crystal, symmetry, system, theory, remark, result, measured
Ir2 La1 Sc1 Ti1(100) surface, I4̄m2, 4.3 Å thick, optB86b-vdW, doubtful: it includes the strain energy of another functional's geometry, surface formation energy 1.50 J m⁻², -
Nb2 W5, R3̄m, -, r2SCAN+SOC, -, mean atomic volume 16.4 Å3/atom, -
Y6NiSb2, P-62m, -, HSE03, -, DOS within ~0.4 eV of E_F 0.700 states/eV per atom; spin polarization near E_F -1.01 %; largest atomic spin magnetic moment 0.411 Bohr magnetons, -
Y2Ir4RhB4, Fmmm, "neutral Ir vacancy (site 2 of 2), 33-atom cell, from the pure elements", DFT-PBEsol, -, E_f 2.97 eV, -
C2 Mg1(100) surface, P4₂/mnm, 7.8 Å thick, DFT-r2SCAN, -, electron affinity 3.81 eV, -
C2 Hf1 Ta1(100) surface, P4/nmm, 9.6 Å thick, SevenNet-l3i5 (machine-learned potential), -, surface formation energy 2.82 J m⁻², -
Ga1 In1 P1 Sb1, Cm, "V_Ga× (next to 3 P and 1 Sb), 36-atom supercell, referenced to the pure elements", DFT-HSE06, doubtful: it includes the strain energy of another functional's geometry, E_f 3.89 eV, -
Br1 Cu1 Se2, P2₁/c, "Cl_Se (site 1 of 2), 1 out of 16", r2SCAN+D3(BJ)-ATM, -, total magnetization of the cell 1 Bohr magnetons; largest atomic spin magnetic moment 0.239 Bohr magnetons, -
Mo6 Ta5 Zr1, Immm, -, DFT-PBEsol, -, θ_D from the mean sound velocity 303.7 K, -
Fe1 N2(010) surface, Pnnm, 6.8 Å thick, DFT-r2SCAN, -, WF 4.03 eV, -
Mg1 Si1 Sr1, Pnma, "La_Sr, 1 out of 16", vdW-DF2, -, theoretical HOMO-LUMO energy gap ΔE_HL 0.000 eV, -
Fe2 Mn5 Ni3(110) surface, Cmmm, 9.3 Å thick, DFT-HSE06, -, net spin moment 2.75 μ_B/atom, -
ordered Ta₀.₂₅Nb₀.₇₅Ru, I4/mmm, -, optPBE-vdW, doubtful: the cell and its end members may not have kept one structure, enthalpy of mixing ΔH_mix from the P4/mmm end members TaRu and NbRu -0.412 meV/atom, -
Al1 B1 Co4, I422, -, MACE-MPA-0 (machine-learned potential), -, mean atomic volume 10.4 Å3/atom, -
C5 Hf1 Nb2 Ta2, R3̄m, "V_Nb×, 40-atom supercell, referenced to the pure elements", OFR2, doubtful: it includes the strain energy of another functional's geometry, E_f 5.45 eV, -
Cs1 Fe1 H6 Mg1 Rb1, P3m1, -, DFT-PBEsol, -, formation energy per atom -0.29 eV atom⁻¹, -
Cd1 Na2 S1 Te1(112̄0) surface, P3m1, 9.1 Å thick, r2SCAN+SOC, -, theoretical E_g 2.14 eV, -
Y8FeGa2, C2/m, "(110) surface, 4.8 Å film", HSEsol, -, theoretical E_g 0.00 eV, -
Pb2CdSeTe2, P3m1, -, PET-MAD-S 1.6 (machine-learned potential), -, formation energy per atom -0.54 eV atom⁻¹, -
ordered Zr₀.₂₅Ti₀.₇₅Te₃, Cm, -, rVV10, -, formation energy per atom -0.49 eV atom⁻¹, -
Ti5B6, Cmmm, "Hf substituting for Ti (site 3 of 3), 1 in 20", HISS, -, DOS within ~0.4 eV of E_F 0.283 states/eV per atom, -
CoNiAs, P-62m, "(10-10) surface, 5.2 Å film", DFT-HSE06, -, theoretical E_g 0.00 eV, -
Ag3 Hf3 Hg2 Mg1 Ti3, Cmm2, -, DFT-PBEsol, -, DOS within ~0.4 eV of E_F 0.639 states/eV per atom; modulus of rigidity (Hill average) 44.86 GPa; modulus of elasticity (Hill average) 118.2 GPa; highest Γ-point phonon frequency of the simulation cell 255.1 cm^-1; enthalpy of mixing ΔH_mix from the P4mm end members MgHfTiAg and HgHfTiAg -24.88 meV/atom; Poisson's ratio ν_H in the Hill approximation 0.318, -
Al4 Ga3 P7, Imm2, "In_Al (site 1 of 2), 1 out of 8", CAM-B3LYP, -, theoretical largest energy gap near the Fermi level 5.009 eV; theoretical HOMO-LUMO energy gap ΔE_HL 5.009 eV, -
Co4 Hf2 Sc1 Si4, C2/m, "Hf_Co×, 33-atom supercell, referenced to the pure elements", DFT-r2SCAN, -, E_f 1.87 eV, -
Pt7Cu5, C2/m, "(010) surface, 12.1 Å film", WC, -, WF 5.00 eV, -
chalcopyrite CdSnAs2, I-42d, "Y substituting for Cd, 1 in 8", DFT-HSE06, -, theoretical largest energy gap near the Fermi level 0.353 eV; theoretical HOMO-LUMO energy gap ΔE_HL 0.000 eV, "undoped CdSnAs2 (chalcopyrite, I-42d): band gap = 0.26 eV"
Fe4 Pt1 Rh1, F4̄3m, "Oᵢ×, 24-atom supercell, referenced to the pure elements", SOGGA11, doubtful: it includes the strain energy of another functional's geometry, E_f 1.31 eV, -
Al5P2As2Sb, Cm, -, DFT-HSE06, -, formation energy per atom -0.57 eV atom⁻¹, -
Cd1 Hg1 S3 Zn1(100) surface, P2₁, 18.1 Å thick, r2SCAN+D3(BJ), -, surface formation energy 0.48 J m⁻², -
Ag2 Li3 Lu1, C2/m, -, DFT-HSE06, -, DOS within ~0.4 eV of E_F 0.455 states/eV per atom, -
Cd1 Ge1 N2(010) surface, Pna2₁, 10.3 Å thick, DFT-r2SCAN, -, surface formation energy 1.62 J m⁻², -